Computed values

DD-r²SCAN run on quartz (SiO₂) in P3₂21, pair made of interstitial H and Zr substituting for Si, charge-state-specific ground-state geometry (remark: not checked against measurements) finished: relaxation volume (charge state +1, electron reservoir at the VBM) = 18.1 Å³, Ω_rel for q = +1 with EF at the conduction-band minimum = 38.8 Å³, sensitivity of the defect formation energy to biaxial tensile strain in the (001) plane, charge state +1, electron chemical potential at the VBM = -73 meV/%, strain derivative of the defect formation energy for uniaxial stress along [100] (tensile strain positive), charge state +1, EF at the VBM, minimum over defect orientations = -79 meV/%, max. dE_f/dε over orientations (uniaxial stress ∥ [100], tensile ε > 0, q = +1, EF = E_VBM) = 31 meV/%
r2SCAN run on B1 MgO, Rh substituting for Mg, charge-state-specific ground-state geometry (remark: not checked against measurements) finished: relaxation volume (charge state -1, electron reservoir at the VBM) = 9.0 Å³, Ω_rel for q = -1 with EF at the conduction-band minimum = -0.8 Å³
DD-r²SCAN run on rutile SnO₂ in P4₂/mnm, pair made of a vacancy on the O sublattice and Zn substituting for Sn, charge-state-specific ground-state geometry (remark: not checked against measurements) finished: relaxation volume ΔV_rel of the 0 charge state = 0.7 Å³, strain derivative of the formation energy in charge state 0 under tensile biaxial strain in the (001) plane = -15 meV/%, ∂E_form/∂ε for [100] uniaxial loading with free lateral relaxation, tensile strain positive, charge 0 = -3 meV/%
HSE06 run on 4H-SiC, pair made of interstitial O and Sc substituting for Si, charge-state-specific ground-state geometry (remark: not checked against measurements) finished: relaxation volume ΔV_rel of the 0 charge state = 18.6 Å³, strain derivative of the formation energy in charge state 0 under tensile biaxial strain in the (001) plane = -684 meV/%, strain derivative of the defect formation energy for uniaxial stress along [100] (tensile strain positive), charge state 0, minimum over defect orientations = -325 meV/%, strain derivative of the defect formation energy for uniaxial stress along [100] (tensile strain positive), charge state 0, maximum over defect orientations = -163 meV/%